r2SCAN+rVV10 run on YRu2GeP (I4mm), Ni substituting for Ru, 1 in 10 finished: electronic density of states near the Fermi level (within about 0.4 eV) = 0.381 states/eV per atom
HSEsol run on ZrSi₂ (#15), Sn substitutional on Zr, 1 in 10 finished: electronic density of states near the Fermi level (within about 0.4 eV) = 0.183 states/eV per atom
v2-sregTM run on Ta₅Al₃ (#69), neutral vacant Ta site (11-fold site), 32-atom cell finished: electronic density of states near the Fermi level (within about 0.4 eV) = 0.543 states/eV per atom
HISS run on Mg₈Hf₃ZrPb₄ (#139) finished: electronic density of states near the Fermi level (within about 0.4 eV) = 0.369 states/eV per atom, enthalpy of mixing ΔH_mix from the P4/mmm end members Mg₂HfPb and Mg₂ZrPb = -1.113 meV atom⁻¹